Calculated properties

crystal & space group & system & theory & calculated band gap E$_g$ [eV] \\
\hline
Al$_2$AsIn$_2$P$_3$ & No. 156 & (11-20)-oriented surface, 4.0-Å-thick slab & hybrid DFT (HSE06) & 2.78 \\
TiTaNbRu3 & P4mm & (110) surface, 4.3 Å film & r2SCAN+SOC & 0.00 \\